Calculated properties

## K2Ni2CoF9 in P4/nmm
r2SCAN+U results
enthalpy of formation: -2.51 eV/atom

## RbAgCrF6 in F-43m, no. 216
r2SCAN+U results
enthalpy of formation: -2.49 eV/atom

## EuPd2Al in Cmcm, no. 63
DFT-r2SCAN results
enthalpy of formation: -0.77 eV/atom

## KPt2ScS6 in P-31m, no. 162
r2SCAN+rVV10 results
enthalpy of formation: -1.02 eV/atom

## Cu3Mn4ThO12 in Im-3
r2SCAN+U results
enthalpy of formation: -1.96 eV/atom

## BiVO4 in Cc
DFT-PBE results
enthalpy of formation: -1.87 eV/atom

## CsCd(NO2)3 in R3, no. 146
DFT-PBE results
enthalpy of formation: -0.66 eV/atom

## Mn3Co4Ga in P4/mmm, no. 123
DFT-r2SCAN results
enthalpy of formation: -0.16 eV/atom